DFT results

[DFT (LDA)] rhombohedral CrCl3 [R-3], platinum replacing chromium (PtCr), 1 in every 8 substituted: net spin magnetization integrated over the cell = 22 Bohr magnetons, largest local spin magnetic moment μ_spin = 2.704 Bohr magnetons
[DFT (r2SCAN)] WUB4 [Cmmm], hafnium replacing uranium (HfU), 1 in every 4 substituted (remark: doubtful): net spin magnetization integrated over the cell = 5.129 Bohr magnetons